[r2SCAN + SOC + Boltzmann transport with a constant mean free path] Nb5Pd4P4 (space group I4/m), r2SCAN structure (remark: not checked against measurements): transverse ordinary magnetoresistance Δρ/ρ_0 (three-axis mean, B × mean free path = 100 T·nm) = 2.4 %, transverse ordinary magnetoresistance Δρ/ρ_0 (three-axis mean, B × mean free path = 1000 T·nm) = 67 %, three-axis-averaged longitudinal orbital magnetoresistance at Bλ = 100 T·nm = 0.94 %, three-axis-averaged longitudinal orbital magnetoresistance at Bλ = 1000 T·nm = 21 %
[r2SCAN + Boltzmann transport with a constant mean free path] CaF2-type Ga2Pt, cell and coordinates from the r²SCAN meta-GGA (remark: not checked against measurements): transverse ordinary magnetoresistance Δρ/ρ_0 (three-axis mean, B × mean free path = 100 T·nm) = 0.42 %, transverse ordinary magnetoresistance Δρ/ρ_0 (three-axis mean, B × mean free path = 1000 T·nm) = 15 %, three-axis-averaged longitudinal orbital magnetoresistance at Bλ = 100 T·nm = 0.33 %, three-axis-averaged longitudinal orbital magnetoresistance at Bλ = 1000 T·nm = 9.9 %
[PBEsol + Boltzmann transport with a constant mean free path] orthorhombic PdBaAs2 (space group Cmcm), r2SCAN-relaxed structure, c < a < b (remark: not checked against measurements): transverse ordinary magnetoresistance Δρ/ρ_0 (three-axis mean, B × mean free path = 100 T·nm) = 2.7 %, transverse ordinary magnetoresistance Δρ/ρ_0 (three-axis mean, B × mean free path = 1000 T·nm) = 55 %, three-axis-averaged longitudinal orbital magnetoresistance at Bλ = 100 T·nm = 1.4 %, three-axis-averaged longitudinal orbital magnetoresistance at Bλ = 1000 T·nm = 23 %
[LAK + Boltzmann transport with a constant mean free path] tetragonal IrLaP (space group I41md), cell and coordinates from the r²SCAN meta-GGA (remark: not checked against measurements): transverse ordinary magnetoresistance Δρ/ρ_0 (three-axis mean, B × mean free path = 100 T·nm) = 2.0 %, transverse ordinary magnetoresistance Δρ/ρ_0 (three-axis mean, B × mean free path = 1000 T·nm) = 47 %, three-axis-averaged longitudinal orbital magnetoresistance at Bλ = 100 T·nm = 0.51 %, three-axis-averaged longitudinal orbital magnetoresistance at Bλ = 1000 T·nm = 10 %
[r2SCAN + Boltzmann transport with a constant mean free path] tetragonal AlPd5I2 (space group I4/mmm), cell and coordinates from the r²SCAN meta-GGA (remark: not checked against measurements; without dispersion, so weakly bound layers or chains may lie too far apart): transverse ordinary magnetoresistance Δρ/ρ_0 (three-axis mean, B × mean free path = 100 T·nm) = 1.0 %, transverse ordinary magnetoresistance Δρ/ρ_0 (three-axis mean, B × mean free path = 1000 T·nm) = 40 %, three-axis-averaged longitudinal orbital magnetoresistance at Bλ = 100 T·nm = 0.25 %, three-axis-averaged longitudinal orbital magnetoresistance at Bλ = 1000 T·nm = 8.1 %
[r2SCAN + Boltzmann transport with a constant mean free path] cubic Ir3ScB (space group Pm-3m), cell and coordinates from the r²SCAN meta-GGA (remark: not checked against measurements): transverse ordinary magnetoresistance Δρ/ρ_0 (three-axis mean, B × mean free path = 100 T·nm) = 0.38 %, transverse ordinary magnetoresistance Δρ/ρ_0 (three-axis mean, B × mean free path = 1000 T·nm) = 21 %, three-axis-averaged longitudinal orbital magnetoresistance at Bλ = 100 T·nm = 0.33 %, three-axis-averaged longitudinal orbital magnetoresistance at Bλ = 1000 T·nm = 18 %
[HSE06 + Boltzmann transport with a constant mean free path] YNiAl2 (space group Cmcm), r2SCAN structure, axes a < c < b (remark: not checked against measurements): transverse ordinary magnetoresistance Δρ/ρ_0 (three-axis mean, B × mean free path = 100 T·nm) = 0.90 %, transverse ordinary magnetoresistance Δρ/ρ_0 (three-axis mean, B × mean free path = 1000 T·nm) = 22 %, three-axis-averaged longitudinal orbital magnetoresistance at Bλ = 100 T·nm = 0.32 %, three-axis-averaged longitudinal orbital magnetoresistance at Bλ = 1000 T·nm = 7.4 %
[PBEsol + Boltzmann transport with a constant mean free path] orthorhombic Ga2Zr (space group Cmmm), DFT-r2SCAN optimised structure, a_0 < c_0 < b_0 (remark: not checked against measurements): transverse ordinary magnetoresistance Δρ/ρ_0 (three-axis mean, B × mean free path = 100 T·nm) = 2.4 %, transverse ordinary magnetoresistance Δρ/ρ_0 (three-axis mean, B × mean free path = 1000 T·nm) = 54 %, three-axis-averaged longitudinal orbital magnetoresistance at Bλ = 100 T·nm = 1.1 %, three-axis-averaged longitudinal orbital magnetoresistance at Bλ = 1000 T·nm = 18 %
[r2SCAN + Boltzmann transport with a constant mean free path] BiPtSe (space group P213), r2SCAN structure (remark: not checked against measurements): transverse ordinary magnetoresistance Δρ/ρ_0 (three-axis mean, B × mean free path = 100 T·nm) = 1.4 %, transverse ordinary magnetoresistance Δρ/ρ_0 (three-axis mean, B × mean free path = 1000 T·nm) = 50 %, three-axis-averaged longitudinal orbital magnetoresistance at Bλ = 100 T·nm = 0.70 %, three-axis-averaged longitudinal orbital magnetoresistance at Bλ = 1000 T·nm = 24 %
[r2SCAN + Boltzmann transport with a constant mean free path] Ta5Ni4P4 (space group I4/m), r2SCAN structure (remark: not checked against measurements): transverse ordinary magnetoresistance Δρ/ρ_0 (three-axis mean, B × mean free path = 100 T·nm) = 2.1 %, transverse ordinary magnetoresistance Δρ/ρ_0 (three-axis mean, B × mean free path = 1000 T·nm) = 56 %, three-axis-averaged longitudinal orbital magnetoresistance at Bλ = 100 T·nm = 0.94 %, three-axis-averaged longitudinal orbital magnetoresistance at Bλ = 1000 T·nm = 18 %
[HSE06 + Boltzmann transport with a constant mean free path] tetragonal Co2CaSi2 (space group I4/mmm), cell and coordinates from the r²SCAN meta-GGA (remark: not checked against measurements): transverse ordinary magnetoresistance Δρ/ρ_0 (three-axis mean, B × mean free path = 100 T·nm) = 0.32 %, transverse ordinary magnetoresistance Δρ/ρ_0 (three-axis mean, B × mean free path = 1000 T·nm) = 12 %, three-axis-averaged longitudinal orbital magnetoresistance at Bλ = 100 T·nm = 0.11 %, three-axis-averaged longitudinal orbital magnetoresistance at Bλ = 1000 T·nm = 5.3 %
[r2SCAN + Boltzmann transport with a constant mean free path] A15 GaNb3, cell and coordinates from the r²SCAN meta-GGA (remark: not checked against measurements; the lattice has imaginary phonons at 295 K in one or more functionals): transverse ordinary magnetoresistance Δρ/ρ_0 (three-axis mean, B × mean free path = 100 T·nm) = 3.3 %, transverse ordinary magnetoresistance Δρ/ρ_0 (three-axis mean, B × mean free path = 1000 T·nm) = 70 %, three-axis-averaged longitudinal orbital magnetoresistance at Bλ = 100 T·nm = 1.1 %, three-axis-averaged longitudinal orbital magnetoresistance at Bλ = 1000 T·nm = 11 %
[r2SCAN + Boltzmann transport with a constant mean free path] tetragonal Al3Ru4B2 (space group P4/mmm), cell and coordinates from the r²SCAN meta-GGA (remark: not checked against measurements): transverse ordinary magnetoresistance Δρ/ρ_0 (three-axis mean, B × mean free path = 100 T·nm) = 2.8 %, transverse ordinary magnetoresistance Δρ/ρ_0 (three-axis mean, B × mean free path = 1000 T·nm) = 69 %, three-axis-averaged longitudinal orbital magnetoresistance at Bλ = 100 T·nm = 0.52 %, three-axis-averaged longitudinal orbital magnetoresistance at Bλ = 1000 T·nm = 6.7 %
[r2SCAN + SOC + Boltzmann transport with a constant mean free path] La2B3Br (space group P-6m2), r2SCAN structure (remark: not checked against measurements): transverse ordinary magnetoresistance Δρ/ρ_0 (three-axis mean, B × mean free path = 100 T·nm) = 4.5 %, transverse ordinary magnetoresistance Δρ/ρ_0 (three-axis mean, B × mean free path = 1000 T·nm) = 100 %, three-axis-averaged longitudinal orbital magnetoresistance at Bλ = 100 T·nm = 2.0 %, three-axis-averaged longitudinal orbital magnetoresistance at Bλ = 1000 T·nm = 30 %
[r2SCAN + Boltzmann transport with a constant mean free path] LiPtIn2 (space group Fm-3m), r2SCAN structure (remark: not checked against measurements): transverse ordinary magnetoresistance Δρ/ρ_0 (three-axis mean, B × mean free path = 100 T·nm) = 1.0 %, transverse ordinary magnetoresistance Δρ/ρ_0 (three-axis mean, B × mean free path = 1000 T·nm) = 25 %, three-axis-averaged longitudinal orbital magnetoresistance at Bλ = 100 T·nm = 0.86 %, three-axis-averaged longitudinal orbital magnetoresistance at Bλ = 1000 T·nm = 20 %
[HSE06 + Boltzmann transport with a constant mean free path] hexagonal PtLuAs (space group P63/mmc), cell and coordinates from the r²SCAN meta-GGA (remark: not checked against measurements): transverse ordinary magnetoresistance Δρ/ρ_0 (three-axis mean, B × mean free path = 100 T·nm) = 0.48 %, transverse ordinary magnetoresistance Δρ/ρ_0 (three-axis mean, B × mean free path = 1000 T·nm) = 19 %, three-axis-averaged longitudinal orbital magnetoresistance at Bλ = 100 T·nm = 0.17 %, three-axis-averaged longitudinal orbital magnetoresistance at Bλ = 1000 T·nm = 5.0 %
[r2SCAN + Boltzmann transport with a constant mean free path] cubic SnCdLi2 (space group Fm-3m), cell and coordinates from the r²SCAN meta-GGA (remark: not checked against measurements; the lattice has imaginary phonons at 295 K in one or more functionals): transverse ordinary magnetoresistance Δρ/ρ_0 (three-axis mean, B × mean free path = 100 T·nm) = 1.5 %, transverse ordinary magnetoresistance Δρ/ρ_0 (three-axis mean, B × mean free path = 1000 T·nm) = 38 %, three-axis-averaged longitudinal orbital magnetoresistance at Bλ = 100 T·nm = 1.1 %, three-axis-averaged longitudinal orbital magnetoresistance at Bλ = 1000 T·nm = 16 %
[r2SCAN + Boltzmann transport with a constant mean free path] monoclinic WAs2 (space group C2/m), crystal structure from r²SCAN, cell edges b, c, a in order of increasing length (remark: not checked against measurements): transverse ordinary magnetoresistance Δρ/ρ_0 (three-axis mean, B × mean free path = 100 T·nm) = 1.3 %, transverse ordinary magnetoresistance Δρ/ρ_0 (three-axis mean, B × mean free path = 1000 T·nm) = 48 %, three-axis-averaged longitudinal orbital magnetoresistance at Bλ = 100 T·nm = 0.71 %, three-axis-averaged longitudinal orbital magnetoresistance at Bλ = 1000 T·nm = 22 %
[r2SCAN + SOC + Boltzmann transport with a constant mean free path] tetragonal BeTa2 (space group I4/mcm), cell and coordinates from the r²SCAN meta-GGA (remark: not checked against measurements): transverse ordinary magnetoresistance Δρ/ρ_0 (three-axis mean, B × mean free path = 100 T·nm) = 1.7 %, transverse ordinary magnetoresistance Δρ/ρ_0 (three-axis mean, B × mean free path = 1000 T·nm) = 57 %, three-axis-averaged longitudinal orbital magnetoresistance at Bλ = 100 T·nm = 0.59 %, three-axis-averaged longitudinal orbital magnetoresistance at Bλ = 1000 T·nm = 13 %
[HSE06 + Boltzmann transport with a constant mean free path] filled β-Mn-type Ni2Mo3N, cell and coordinates from the r²SCAN meta-GGA (remark: not checked against measurements): transverse ordinary magnetoresistance Δρ/ρ_0 (three-axis mean, B × mean free path = 100 T·nm) = 2.5 %, transverse ordinary magnetoresistance Δρ/ρ_0 (three-axis mean, B × mean free path = 1000 T·nm) = 80 %, three-axis-averaged longitudinal orbital magnetoresistance at Bλ = 100 T·nm = 1.8 %, three-axis-averaged longitudinal orbital magnetoresistance at Bλ = 1000 T·nm = 31 %
[r2SCAN + Boltzmann transport with a constant mean free path] orthorhombic Cu2Lu (space group Imma), r2SCAN-relaxed structure, a < b < c (remark: not checked against measurements): transverse ordinary magnetoresistance Δρ/ρ_0 (three-axis mean, B × mean free path = 100 T·nm) = 3.1 %, transverse ordinary magnetoresistance Δρ/ρ_0 (three-axis mean, B × mean free path = 1000 T·nm) = 65 %, three-axis-averaged longitudinal orbital magnetoresistance at Bλ = 100 T·nm = 1.4 %, three-axis-averaged longitudinal orbital magnetoresistance at Bλ = 1000 T·nm = 22 %
[r2SCAN + SOC + Boltzmann transport with a constant mean free path] La3Pd4Zn4 (space group Immm), r2SCAN structure, axes a < b < c (remark: not checked against measurements): transverse ordinary magnetoresistance Δρ/ρ_0 (three-axis mean, B × mean free path = 100 T·nm) = 3.3 %, transverse ordinary magnetoresistance Δρ/ρ_0 (three-axis mean, B × mean free path = 1000 T·nm) = 77 %, three-axis-averaged longitudinal orbital magnetoresistance at Bλ = 100 T·nm = 1.4 %, three-axis-averaged longitudinal orbital magnetoresistance at Bλ = 1000 T·nm = 21 %
[HSE06 + Boltzmann transport with a constant mean free path] tetragonal VHfSi (space group P4/nmm), cell and coordinates from the r²SCAN meta-GGA (remark: not checked against measurements): transverse ordinary magnetoresistance Δρ/ρ_0 (three-axis mean, B × mean free path = 100 T·nm) = 1.1 %, transverse ordinary magnetoresistance Δρ/ρ_0 (three-axis mean, B × mean free path = 1000 T·nm) = 26 %, three-axis-averaged longitudinal orbital magnetoresistance at Bλ = 100 T·nm = 0.22 %, three-axis-averaged longitudinal orbital magnetoresistance at Bλ = 1000 T·nm = 5.3 %
[r2SCAN + SOC + Boltzmann transport with a constant mean free path] tetragonal BiNa (space group P4/mmm), cell and coordinates from the r²SCAN meta-GGA (remark: not checked against measurements; without dispersion, so weakly bound layers or chains may lie too far apart; the lattice has imaginary phonons at 295 K in one or more functionals): transverse ordinary magnetoresistance Δρ/ρ_0 (three-axis mean, B × mean free path = 100 T·nm) = 0.59 %, transverse ordinary magnetoresistance Δρ/ρ_0 (three-axis mean, B × mean free path = 1000 T·nm) = 22 %, three-axis-averaged longitudinal orbital magnetoresistance at Bλ = 100 T·nm = 0.16 %, three-axis-averaged longitudinal orbital magnetoresistance at Bλ = 1000 T·nm = 6.2 %